First-principles data

With mBJ, we obtain for magnesium metagermanate (R32) (+1.6% biaxial strain in the (11-20) plane) an electron effective mass of 0.40 m₀.
Calculations on rutile vanadium dioxide (+2.4% biaxial strain in the (001) plane) with DFT (PBEsol) yield a density of electronic states g(E) within roughly 0.2 eV on either side of the Fermi level of 0.567 states/eV per atom, a highest spin moment of any atom of 0.960 μB and a mean in-plane stress σ_∥ (positive = tensile) of 9.744 GPa.
With DFT (PBE), we obtain for ordered MgSe0.4Te0.6 (Cm) an avg. NN distance at the Mg site (4 neighbors) of 2.730 Å.
Calculations on SiGeO4 (P21) with DFT (PBE) yield an electron effective mass of 0.56 m₀.